First-principles data

| formula | system | method | remark | log10 of the net rate per site in s⁻¹ at 150 °C, ignoring competing reactions | log10 of the net rate per site in s⁻¹ at 250 °C, ignoring competing reactions | log10 of the net rate per site in s⁻¹ at 350 °C, ignoring competing reactions | log10 of the net rate per site in s⁻¹ at 450 °C, ignoring competing reactions |
|---|---|---|---|---|---|---|---|
| amorphous SiO2 with 4.1 OH per nm², carrying the product of O-H* + WF6 → O-WF5* + HF | reaction WF5* + H2 → WHF4* + HF, 1.45 nm² periodic slab, gas held at 10 Pa | transition-state theory on rev-vdW-DF2//r2SCAN+rVV10 | not checked against measurements; one patch of a glass that a learned potential made; the reference surface relaxed to a lower form; the slab has a lower form | -17.8 | -14.0 | -11.4 | -9.5 |